Simulation summary

compound; space group; experiment; functional; result
rhombohedral GdLu3O6; R3; -; PBE; V/N 14.3 Å^3/atom
cubic MgTi3N; Pm-3m; -; r2SCAN; "shear modulus G 86 GPa; Young's modulus 217 GPa"
tetragonal Sr2CuFeO3S; P4/nmm; -; r2SCAN; calculated Eg 1.00 eV
hexagonal Cs2MnWO6; P-6m2; -; r2SCAN+U; formation enthalpy -2.00 eV per atom
tetragonal AuAlSe2; P4_2/m; -; HSEsol; net spin moment 0.00 μ_B/atom
monoclinic Hf2PoBr6; C2/m; -; r2SCAN+rVV10; formation enthalpy -1.39 eV per atom
tetragonal K3VO4; I-42m; -; HSE06; calculated Eg 5.45 eV
monoclinic LiSrVO4; Cc; -; r2SCAN+rVV10; static dielectric constant ε0 8.0
Ca2Mg2TiSiO8; Pmn21; -; r2SCANh; net spin moment 0.00 μ_B/atom
VN2Br2; Immm; -; HSE06+D3; "maximum local moment m_max 1.99 μ_B; magnetisation μ0M 0.00 T"
YNi4B4; P42/n; -; r2SCAN; net spin moment 0.00 μ_B/atom
hexagonal YPdAs; P6_3/mmc; -; r2SCAN; formation enthalpy -1.30 eV per atom
Ta2O5; Pmmm; Ta2O5 (phase not stated): band gap 4.0 eV; r2SCAN; calculated Eg 0.55 eV
monoclinic K2TaCl7; C2/c; -; r2SCAN+rVV10; formation enthalpy -1.91 eV per atom
NbReSi4; Cmmm; -; r2SCAN; formation enthalpy -0.42 eV per atom
orthorhombic CsCaScTe3; Cmcm; -; PBE; V/N 42.1 Å^3/atom